With DFT-r2SCAN, we obtain for an In atom (bonded to 5 O; 3.67 Å from the defect) at interstitial H (charge -1; as a hydroxyl; nearest metals Zn at 2.5 Å, In at 2.9 Å, Ga at 3.3 Å, Ga at 3.4 Å and Zn at 3.6 Å) in amorphous InGaZnO4 of low density (4.75 g/cm³) (remark: not checked against measurements; a learned potential made the glass; it may ionize in a larger cell; metals trap two of the electrons, and in HSE06 such forms are almost never as stable as charge +1; without the cell's charged background, about 0.2 eV higher per unit of positive charge; with the core hole its sign may differ) an initial-state In 1s core-level binding energy shift relative to the In average in the defect-free film of 0.06 eV and an In 1s BE shift (initial state only, same atom, defective minus pristine) of -0.08 eV.
With DFT-r2SCAN, we obtain for an In atom (bonded to 5 O; 2.42 Å from the defect) at an O vacancy (charge +2; the missing O was bonded to 4 In; nearest metals In at 2.3 Å, In at 2.4 Å, In at 2.4 Å, In at 2.8 Å and In at 3.4 Å) in amorphous In-Ga-Zn oxide (In:Ga:Zn = 10:1:1) (remark: not checked against measurements; a learned potential made the glass; without the cell's charged background, about 0.2 eV higher per unit of positive charge; with the core hole its sign may differ) an initial-state In 1s core-level binding energy shift relative to the In average in the defect-free film of 0.42 eV and an In 1s BE shift (initial state only, same atom, defective minus pristine) of 0.33 eV.
Calculations on an In atom (bonded to 5 O; to 6 O without the defect; 2.35 Å from the defect) at an O vacancy (charge 0; the missing O was bonded to 2 In and 1 Ga; nearest metals In at 1.7 Å, In at 2.3 Å, Ga at 2.4 Å, Ga at 3.1 Å and Zn at 3.5 Å) in amorphous mixed oxide of indium, gallium and zinc in the atomic proportions 3:1:2 with DFT-r2SCAN (remark: not checked against measurements; a learned potential made the glass; it may ionize in a larger cell; with the core hole its sign may differ) yield an initial-state In 1s core-level binding energy shift relative to the In average in the defect-free film of 0.36 eV and an In 1s BE shift (initial state only, same atom, defective minus pristine) of 0.26 eV.
Calculations on an In atom (bonded to 6 O; to 5 O without the defect; 3.92 Å from the defect) at an O vacancy (charge 0; the missing O was bonded to 2 In and 1 Ga; nearest metals Ga at 1.6 Å, In at 2.0 Å, In at 2.6 Å, In at 2.9 Å and In at 3.7 Å) in amorphous In-Ga-O with In:Ga = 3:1 with DFT-r2SCAN (remark: not checked against measurements; a learned potential made the glass; with the core hole its sign may differ) yield an initial-state In 1s core-level binding energy shift relative to the In average in the defect-free film of 0.07 eV and an In 1s BE shift (initial state only, same atom, defective minus pristine) of 0.09 eV.
With DFT-r2SCAN, we obtain for an In atom (bonded to 5 O and 1 H; to 5 O without the defect; 2.02 Å from the defect) at interstitial H (charge -1; as H on metal; nearest metals In at 1.8 Å, In at 2.0 Å, In at 2.4 Å, In at 3.2 Å and In at 3.6 Å) in amorphous mixed oxide of indium, gallium and zinc in the atomic proportions 4:1:1 (remark: not checked against measurements; a learned potential made the glass; the structure isn't a minimum in HSE06; usually not the lowest form at this charge; includes a lasting rearrangement of the glass; without the cell's charged background, about 0.2 eV higher per unit of positive charge; with the core hole its sign may differ) an initial-state In 1s core-level binding energy shift relative to the In average in the defect-free film of 0.21 eV and an In 1s BE shift (initial state only, same atom, defective minus pristine) of 0.14 eV.
Calculations on an In atom (bonded to 4 O and 1 H; to 5 O without the defect; 1.98 Å from the defect) at interstitial H (charge -1; as H on metal; nearest metals Ga at 1.8 Å, In at 2.0 Å, In at 2.7 Å, In at 3.1 Å and In at 3.4 Å) in amorphous In-Ga-O with In:Ga = 1:1 with DFT-r2SCAN (remark: not checked against measurements; a learned potential made the glass; usually not the lowest form at this charge; includes a lasting rearrangement of the glass; without the cell's charged background, about 0.2 eV higher per unit of positive charge; with the core hole its sign may differ) yield an initial-state In 1s core-level binding energy shift relative to the In average in the defect-free film of -0.24 eV and an In 1s BE shift (initial state only, same atom, defective minus pristine) of -0.29 eV.
Calculations on an In atom (bonded to 6 O; 2.98 Å from the defect) at interstitial H (charge +1; as a hydroxyl; nearest metals Zn at 2.4 Å, Zn at 2.6 Å, In at 2.6 Å, In at 2.8 Å and In at 3.0 Å) in amorphous In-Zn-O with In:Zn = 1:1 with DFT-r2SCAN (remark: not checked against measurements; a learned potential made the glass; without the cell's charged background, about 0.2 eV higher per unit of positive charge; with the core hole its sign may differ) yield an initial-state In 1s core-level binding energy shift relative to the In average in the defect-free film of 0.22 eV and an In 1s BE shift (initial state only, same atom, defective minus pristine) of 0.20 eV.
Calculations on an In atom (bonded to 7 O; to 6 O without the defect; 3.54 Å from the defect) at an O vacancy (charge +2; the missing O was bonded to 2 In and 1 Zn; nearest metals Zn at 2.0 Å, In at 2.4 Å, In at 2.5 Å, In at 3.4 Å and In at 3.5 Å) in amorphous In-Ga-Zn oxide (In:Ga:Zn = 5:1:3) with DFT-r2SCAN (remark: not checked against measurements; a learned potential made the glass; without the cell's charged background, about 0.2 eV higher per unit of positive charge; with the core hole its sign may differ) yield an initial-state In 1s core-level binding energy shift relative to the In average in the defect-free film of 0.17 eV and an In 1s BE shift (initial state only, same atom, defective minus pristine) of 0.20 eV.
Calculations on an In atom (bonded to 5 O; to 6 O without the defect; 2.56 Å from the defect) at an O vacancy holding two H (charge +2; as one H on metal and a hydroxyl; the missing O was bonded to 4 In; nearest metals In at 2.1 Å, In at 2.3 Å, In at 2.6 Å, In at 2.6 Å and In at 3.3 Å) in amorphous mixed oxide of indium, gallium and zinc in the atomic proportions 4:2:3 with DFT-r2SCAN (remark: not checked against measurements; a learned potential made the glass; without the cell's charged background, about 0.2 eV higher per unit of positive charge; with the core hole its sign may differ) yield an initial-state In 1s core-level binding energy shift relative to the In average in the defect-free film of 0.20 eV and an In 1s BE shift (initial state only, same atom, defective minus pristine) of 0.67 eV.
With DFT-r2SCAN, we obtain for an In atom (with a share of the trapped electrons; neighbours O at 2.11, 2.22, 2.23 and 2.42 Å; nearest metal Zn at 2.56 Å; 2.94 Å from the defect) at an O vacancy holding one H (charge -1; as H on metal; the missing O was bonded to 2 In and 2 Zn; nearest metals Zn at 1.5 Å, Zn at 2.1 Å, In at 2.5 Å, In at 2.5 Å and In at 2.9 Å) in amorphous mixed oxide of indium, gallium and zinc in the atomic proportions 2:1:1 (remark: not checked against measurements; a learned potential made the glass; it may ionize in a larger cell; metals trap two of the electrons, and in HSE06 such forms are almost never as stable as charge +1; includes a lasting rearrangement of the glass; without the cell's charged background, about 0.2 eV higher per unit of positive charge; with the core hole its sign may differ) an initial-state In 1s core-level binding energy shift relative to the In average in the defect-free film of 0.17 eV and an In 1s BE shift (initial state only, same atom, defective minus pristine) of -0.02 eV.